First-principles data

According to r2SCAN+rVV10, LiYBr4 (P2/m, #10) has a ΔHf of -1.98 eV per atom. According to r2SCAN, Ra2ScNbO6 (Fm-3m, #225) has a ΔHf of -3.33 eV per atom. According to r2SCAN, Cr4Rh5Ir4 (I4/m) has a ΔHf of -0.16 eV per atom. At the r2SCAN level, La2InSi2 (P4/mbm, #127) shows a ΔHf of -0.75 eV per atom. At the r2SCAN level, MgSnF4 (C2/c) shows a ΔHf of -2.99 eV per atom. According to r2SCAN+rVV10, Rb2DyTmSe4 (P2/m, #10) has a ΔHf of -2.03 eV per atom. According to r2SCAN, CaAlNpO6 (P-31c, #163) has a ΔHf of -2.97 eV per atom. According to r2SCAN, SrSn(PO4)2 (P-3, #147) has a ΔHf of -2.55 eV per atom. According to r2SCAN, AgGeF5 (C2/c, #15) has a ΔHf of -2.23 eV per atom. According to r2SCAN+rVV10, Ca2InBr5 (Cmcm, #63) has a ΔHf of -1.88 eV per atom. At the r2SCAN level, Mg2Ni3In3 (P63/mcm) shows a ΔHf of -0.14 eV per atom. At the r2SCAN level, Sc2Co3 (Immm, #71) shows a ΔHf of -0.22 eV per atom. According to r2SCAN, TiTaCrCo (F-43m, #216) has a ΔHf of -0.09 eV per atom. According to r2SCAN, LiCuZrSe3 (P21/m, #11) has a ΔHf of -1.21 eV per atom. At the r2SCAN level, MnCoGa (I4mm, #107) shows a ΔHf of -0.26 eV per atom. According to r2SCAN+rVV10, Rb2TbErSe4 (P2/m) has a ΔHf of -2.04 eV per atom. At the r2SCAN+U level, Mg14CoVO16 (Pmmm, #47) shows a ΔHf of -2.87 eV per atom. According to r2SCAN+rVV10, Rb2CaEuP2 (P-4m2, #115) has a ΔHf of -0.93 eV per atom. According to r2SCAN+rVV10, Cs4KCuO2S (P4/mmm, #123) has a ΔHf of -1.19 eV per atom. According to r2SCAN, Nb4Mn2Si5 (Ibam, #72) has a ΔHf of -0.57 eV per atom. According to r2SCAN+rVV10, K2SiSeS2 (C2/m, #12) has a ΔHf of -1.25 eV per atom. According to r2SCAN+rVV10, C5H9N2O8Tb (C2221) has a ΔHf of -1.09 eV per atom. At the r2SCAN level, Na2CdSi2S6 (Cc, #9) shows a ΔHf of -1.02 eV per atom. According to r2SCAN+rVV10, Nd4RhBr5 (C2/m, #12) has a ΔHf of -1.66 eV per atom. At the r2SCAN+rVV10 level, RbNp2Br7 (Cmmm, #65) shows a ΔHf of -1.91 eV per atom. At the r2SCAN level, Ca4Au5In (P4/mmm, #123) shows a ΔHf of -0.72 eV per atom. At the r2SCAN level, Sr4Au (I4/m) shows a ΔHf of -0.30 eV per atom. According to r2SCAN, Sr2Ni9Ge (Cmmm, #65) has a ΔHf of -0.08 eV per atom. According to r2SCAN+U, LiAc3Mn2O9 (P-3m1, #164) has a ΔHf of -3.02 eV per atom. According to r2SCAN, Rb4ZnSi2O7 (P-1, #2) has a ΔHf of -2.33 eV per atom. According to r2SCAN, La4CoRh (C2/m, #12) has a ΔHf of -0.28 eV per atom. According to r2SCAN, Pd4Ag2Au5 (P-1, #2) has a ΔHf of -0.12 eV per atom.